[optB88-vdW//rev-vdW-DF2] elementary step CF₂* + * → CF* + F* on Rh(111) (remark: not checked against measurements): reaction energy relative to isolated adsorbed species, without coadsorbate interactions = -0.67 eV
[RPBE//rev-vdW-DF2] fragmentation of surface-bound Mo(HI)(NH) into surface-bound Mo(NH) and HI on the (001) face of beta-Mo₂N terminated by molybdenum and nitrogen (remark: this method puts whole depositions too far uphill; the program warned about an electronic state): reaction energy relative to isolated adsorbed species, without coadsorbate interactions = 0.28 eV
[HSE06-D3(BJ)//r2SCAN+rVV10] Cu2O(100) with 5.6 bridging OH per nm² (a model of copper's native oxide), reaction [C4H9S]* + MoCl5 → Cl* + [C4H9S]MoCl4 at a full inhibitor layer of butanethiol (bound by BuSH + OH* → C4H9S* + H2O; 5.6 per nm²), less one molecule per cell,, 1.43 nm² cell (remark: not checked against measurements): reaction energy between isolated reactants and isolated products = 0.15 eV
[optB88-vdW//rev-vdW-DF2] *CH₃C(CH)NC(CH₃)NC(CH₂)CH₂ + *O → *CH₃C(C)NC(CH₃)NC(CH₂)CH₂ + *OH on Cu(111) (remark: not checked against measurements): reaction energy relative to isolated adsorbed species, without coadsorbate interactions = 0.50 eV
[ωB97M-V//r2SCAN+rVV10] amorphous Ta₂O₅ surface with an OH density of 4.7 nm⁻², reaction HfCp(NMe2)3 → Hf(C5H5)(NMe2)2* + NMe2* (HfCp(NMe2)3 = (cyclopentadienyl)tris(dimethylamido)hafnium), 1.27 nm² cell (remark: not checked against measurements; one patch of a glass that a learned potential made; the slab has a lower form): ΔE_r for forming the adsorbed products from the non-interacting reactants = -2.14 eV
[r2SCAN+rVV10] bare (0001) face of ruthenium, reaction CoCp(CO)2 → Co(C5H5)(CO)* + CO* (CoCp(CO)2 = dicarbonyl(cyclopentadienyl)cobalt) at a full inhibitor layer of butanethiol (bound by BuSH → C4H9S* + ½ H2; 5.7 per nm²), 1.57 nm² cell (remark: not checked against measurements; a spectator ligand has slipped on or left its metal; the inhibitors move aside, over an unknown barrier): ΔE_r for forming the adsorbed products from the non-interacting reactants = 1.43 eV
[r2SCAN+rVV10//rev-vdW-DF2] the reaction CH3CHCHC(CH3)O* → CH3CCHC(CH3)O* + H* on Al/Ni-terminated NiAl(110) (remark: not checked against measurements): reaction energy relative to isolated adsorbed species, without coadsorbate interactions = 0.26 eV
[rev-vdW-DF2] surface reaction TaBr₂(a) → TaBr(a) + Br(a) on the N termination of ε-TaN(101̄1) (remark: this method puts whole depositions too far uphill): reaction energy relative to isolated adsorbed species, without coadsorbate interactions = -0.38 eV